Calculated properties

monoclinic Zr2Sn3S3Se7 (space group Cm, monoclinic), neutral interstitial fluorine, 30-atom supercell, elemental reference states / DFT-LDA (remark: doubtful: it includes the strain energy of another functional's geometry) / formation energy E_f: -3.35 eV
BiGaSnTe (space group R3m), sheet, 2 layers / r²SCAN+D3(BJ) / cleaving energy: 0.30 J m⁻²
24R-SiC, fluorine substitutional on carbon (site 1 of 8), dopant: F, 4.17% / r2SCAN meta-GGA / lattice parameter a: 3.092 Å / lattice parameter c: 61.02 Å / doped-site bond distance d_avg, averaged over the 4 nearest neighbours: 2.231 Å / relative change in volume per atom: 1.270 %
monoclinic La3Rh7Au2 (space group C2/m, monoclinic), neutral lanthanum on the rhodium site (6-fold site), 36-atom host supercell / GGA-PBEsol / mean density of states in a window of roughly ±0.4 eV centred on E_F: 0.740 states/eV per atom
Hf5Zr3N2 (space group C2/c), neutral Hf vacancy (12-fold site), 40-atom cell / r2SCAN meta-GGA / mean outward NN displacement Δr around the defect: 0.032 Å / maximum change in position of a host atom: 0.081 Å
Co3Pt2Al (space group P4/mmm), (110) surface, 7.6 Å film / HSE06 hybrid DFT / mean density of states in a window of roughly ±0.2 eV centred on E_F: 0.252 states/eV per atom / spin polarization P close to the Fermi level: -25.84 % / largest on-site spin moment: 2.558 Bohr magnetons
tetragonal NaAlSe2(110) (space group I-42d, tetragonal), slab thickness = 4.7 Å / GW (G₀W₀@r²SCAN) / calculated lowest direct band-gap energy E_dir: 5.552 eV
tetragonal V3Mo2Rh (space group P4/mmm, tetragonal) / GGA-PBEsol / mean density of states in a window of roughly ±0.2 eV centred on E_F: 0.829 states/eV per atom / Hill-averaged shear modulus G_H: 70.42 GPa / Young's modulus (Voigt–Reuss–Hill average): 192.7 GPa / elastic constant C11: 393.8 GPa / elastic constant C12: 187.7 GPa / elastic constant C13: 151.6 GPa
Mg2Cd3S4Te (space group R3m), (11-20) surface, 8.3 Å film / HSE06 hybrid DFT / calculated lowest direct band-gap energy E_dir: 2.519 eV
rhombohedral BaPdAgZn(11-20) (space group R3m, rhombohedral), slab thickness = 4.5 Å / rev-vdW-DF2 (remark: doubtful: it includes the strain energy of another functional's geometry) / surface energy per unit area: 0.78 J m⁻²
Hf2Ta2NbC5 (space group I4/mmm), (001) surface, 11.2 Å film / r2SCAN meta-GGA (remark: doubtful) / workfunction: 3.44 eV
hexagonal Nb2WCN2 (space group P-6m2, hexagonal), sulfur substitutional on nitrogen, 1/8 substitution / HSE06 hybrid DFT / mean density of states in a window of roughly ±0.4 eV centred on E_F: 0.168 states/eV per atom